Calculated properties

According to r2SCAN+rVV10, Tl₄SnS₃ [P2₁/c] has a shear modulus of 11 GPa and a Young's modulus of 28 GPa.

According to r²SCAN, FrK₂As [P3̄m1] has a shear modulus of 6 GPa and a Young's modulus of 15 GPa.

At the r²SCAN level, MnN2 [Pa-3] shows a shear modulus of 160 GPa and a Young's modulus of 377 GPa.

According to r²SCAN, BaBe₅P₄ [I4̄] has a shear modulus of 56 GPa and a Young's modulus of 138 GPa.

At the r²SCAN level, Co4Ni4Pd [Cmcm] shows a shear modulus of 83 GPa and a Young's modulus of 220 GPa.

At the r²SCAN level, Rb₃ZnSbSe [R3m] shows a shear modulus of 3 GPa and a Young's modulus of 8 GPa.

At the r2SCAN+U level, Y₂NiF₈ [C2/m] shows a shear modulus of 41 GPa and a Young's modulus of 107 GPa.

At the r2SCAN+rVV10 level, AsTeCl [R3m] shows a shear modulus of 17 GPa and a Young's modulus of 43 GPa.

At the r²SCAN level, BeB₂O₄ [Cc] shows a shear modulus of 179 GPa and a Young's modulus of 434 GPa.

According to r2SCAN+rVV10, HfOSe [P213] has a shear modulus of 62 GPa and a Young's modulus of 164 GPa.

At the r2SCAN+rVV10 level, Pd2In [Pnma] shows a shear modulus of 40 GPa and a Young's modulus of 111 GPa.

At the r2SCAN+rVV10 level, antiperovskite Sr₃SnO shows a shear modulus of 42 GPa and a Young's modulus of 98 GPa.